First-principles data

calcium platinum nickel germanide (Ca$_{2}$Pt$_{3}$NiGe$_{4}$) (No. 21), $\mathrm{Sn_{Ge}}$ (site 2 of 3), 1 in every 12 substituted by r2SCAN meta-GGA → substitution energy 0.22 eV
WMoSi$_{3}$C$_{5}$ (No. 160), $\mathrm{Ge_{C}}$ (next to 1 Mo and 3 Si), 1 in every 20 substituted by r²SCAN+SOC → substitution energy 2.94 eV
barium zinc oxide (Ba$_{2}$ZnO$_{3}$) (No. 15), $\mathrm{Y_{Ba}}$ (site 1 of 2), 1 in every 8 substituted by GGA-PBEsol → substitution energy 0.27 eV
C15 NbCo$_{2}$, $\mathrm{Ag_{Co}}$, 1 in every 16 substituted by PET-OMat-S (machine-learned potential) → substitution energy 1.74 eV
W$_{10}$GeSi$_{5}$ (No. 5), $\mathrm{Ga_{Si}}$ (next to 2 Ge and 8 W), 1 in every 10 substituted by GGA-PBEsol → substitution energy 0.53 eV
SrMgPdZn (R3m), K substituting for Sr, 1 in 13 by MS0 (remark: doubtful: it includes the strain energy of another functional's geometry) → substitution energy 1.23 eV
nickel tungsten oxide (NiWO$_{4}$) (No. 13), $\mathrm{Ru_{Ni}}$, 1 in every 4 substituted by HSE06 hybrid DFT (remark: not the ground state) → substitution energy 2.31 eV
vanadium tungsten nitride (V$_{2}$W$_{3}$N$_{5}$) (No. 187), $\mathrm{Sn_{V}}$, 1 in every 8 substituted by r2SCAN meta-GGA (remark: doubtful: the cells may differ in a second way, such as a distortion that only some of them made, so their differences needn't come from the stated change) → substitution energy 5.85 eV
intermetallic ZrTi$_{4}$Co (No. 123), $\mathrm{W_{Zr}}$, 1 in every 4 substituted by BEEF-vdW (remark: doubtful: it includes the strain energy of another functional's geometry) → substitution energy 0.64 eV
CrZn6 (I4/mmm), In substituting for Zn (site 1 of 2), 1 in 24 by vdW-DF-cx (remark: doubtful: it includes the strain energy of another functional's geometry) → substitution energy 0.06 eV
titanium aluminum nitride (Ti$_{6}$Al$_{2}$N) (No. 225), vanadium replacing Ti, 1 in every 24 substituted by GGA-PBEsol → substitution energy 0.30 eV
intermetallic Ni$_{2}$AgIn (No. 187), $\mathrm{Hg_{Ag}}$ (site 2 of 3), 1 in every 9 substituted by DFT-LDA (remark: doubtful: it includes the strain energy of another functional's geometry) → substitution energy -0.55 eV
CaGe2O5 (P-1), Si substituting for O (site 1 of 5), 1 in 20 by optB86b-vdW (remark: doubtful: it includes the strain energy of another functional's geometry) → substitution energy 5.38 eV
TaCoSi (Pnma), Ge substituting for Si, 1 in 8 by DFT-LDA (remark: doubtful: it includes the strain energy of another functional's geometry) → substitution energy 0.88 eV
indium aluminum arsenide (InAl$_{2}$As$_{3}$) (No. 9), $\mathrm{B_{Al}}$ (site 1 of 2), 1 in every 12 substituted by r²SCAN+rVV10 (remark: doubtful: it includes the strain energy of another functional's geometry) → substitution energy 2.19 eV
cesium rubidium indium iodide (Cs$_{2}$RbInI$_{4}$) (No. 10), $\mathrm{Br_{I}}$ (next to 3 Cs, 1 In and 2 Rb), 1 in every 16 substituted by r²SCAN+rVV10 (remark: doubtful: it includes the strain energy of another functional's geometry) → substitution energy -0.38 eV